Computed values

- amorphous In-Ga oxide (In:Ga = 1:5), O atom (bonded to 1 In and 2 Ga at 1.81 to 2.44 Å), defect-free, quenched sample 5: r²SCAN (remark: such values missed their lab check; a learned potential made the glass) quadrupole coupling C_Q of ¹⁷O 6.70 MHz, field-gradient asymmetry η 0.50
- amorphous In-Ga-Zn oxide (In:Ga:Zn = 4:1:1), O atom (bonded to 3 In; 2.73 Å from the defect) at an O vacancy (charge 0; the missing O was bonded to 4 In; nearest metals In at 1.8 Å, In at 2.0 Å, In at 2.4 Å, In at 2.7 Å and In at 3.6 Å): LAK on r2SCAN geometries (remark: such values missed their lab check; a learned potential made the glass; it may ionize in a larger cell) quadrupole coupling C_Q of ¹⁷O 4.58 MHz
- a-In-Zn-O (cation ratio In:Zn = 1:2), O atom (bonded to 4 Zn; 3.05 Å from the defect) at an O vacancy with two H 4.1 and 4.2 Å away (charge 0; as two H on metals; the missing O was bonded to 4 In; the metals nearest to the vacant site are In at 2.3 Å, In at 2.6 Å, In at 2.6 Å, In at 2.8 Å and Zn at 3.0 Å): LAK on r2SCAN geometries (remark: such values missed their lab check; a learned potential made the glass) quadrupole coupling C_Q of ¹⁷O 2.64 MHz
- a-In-Ga-O (cation ratio In:Ga = 3:1), O atom (bonded to 2 In and 2 Ga; 3.76 Å from the defect) at an O vacancy (charge +2; the missing O was bonded to 4 In; nearest metals In at 2.2 Å, In at 2.4 Å, In at 2.7 Å, In at 2.7 Å and In at 3.3 Å): HSE06 on r2SCAN geometries (remark: such values missed their lab check; a learned potential made the glass; includes a lasting rearrangement of the glass) quadrupole coupling C_Q of ¹⁷O -2.35 MHz
- a-Ga-Zn-O (cation ratio Ga:Zn = 1:5), O atom (bonded to 1 Ga and 2 Zn; 1.65 Å from the defect) at interstitial H (charge -1; as a hydroxyl; nearest metals Zn at 2.3 Å, Zn at 2.4 Å, Zn at 2.5 Å, Ga at 2.5 Å and Zn at 2.7 Å): LAK on r2SCAN geometries (remark: such values missed their lab check; a learned potential made the glass; metals trap two of the electrons, and in HSE06 such forms are almost never as stable as charge +1; includes a lasting rearrangement of the glass) quadrupole coupling C_Q of ¹⁷O 3.85 MHz
- a-Ga-Zn-O (cation ratio Ga:Zn = 5:1), O atom (bonded to 3 Ga at 1.84 to 2.05 Å), no defects, quench #8: r²SCAN (remark: such values missed their lab check; a learned potential made the glass) quadrupole coupling C_Q of ¹⁷O 5.15 MHz, field-gradient asymmetry η 0.68
- amorphous In-Ga-Zn oxide (In:Ga:Zn = 1:4:1), O atom (bonded to 2 Ga and 1 Zn; 2.66 Å from the defect) at an O vacancy (charge 0; the missing O was bonded to 2 Ga and 1 Zn; nearest metals Ga at 1.6 Å, Zn at 1.7 Å, Ga at 2.2 Å, Ga at 2.6 Å and In at 3.3 Å): r²SCAN (remark: such values missed their lab check; a learned potential made the glass) quadrupole coupling C_Q of ¹⁷O 5.62 MHz, field-gradient asymmetry η 0.46
- amorphous In-Ga-Zn oxide (In:Ga:Zn = 3:2:1), O atom (bonded to 1 Ga and 2 Zn; 3.00 Å from the defect) at an O vacancy holding one H (charge +1; as H on metal; the missing O was bonded to 1 Ga and 3 Zn; nearest metals Ga at 1.8 Å, Zn at 2.1 Å, Zn at 2.4 Å, Zn at 2.5 Å and In at 3.2 Å): HSE06 on r2SCAN geometries (remark: such values missed their lab check; a learned potential made the glass) quadrupole coupling C_Q of ¹⁷O 4.46 MHz